Computed values

## hydroxylated α-Al₂O₃(0001) slab carrying 15.3 bridging OH groups per square nanometer of surface, Al atom (in C2H6AlO3; bonded to 2 C and O, and to 2 O of the surface) of the adsorbed product of the step O-AlMe2* + O3 → O-AlMe(CH2-OOOH)* (earlier: AlMe3 monomer binds at O-H and loses Me as CH4), coverage 0.73 per nm²
r2SCAN ΔSCF on r2SCAN+rVV10 geometries results
remark: not checked against measurements; the product may have lower forms
Al 2p3/2 chemical shift referenced to Al bonded to 3 C in trimethylaluminum (TMA) vapor: -2.06 eV
initial-state part of the Al 2p3/2 shift (relative to Al bonded to 3 C in gaseous AlMe3): -0.93 eV
final-state (screening) part of the Al 2p3/2 shift (relative to Al bonded to 3 C in gaseous AlMe3): -1.13 eV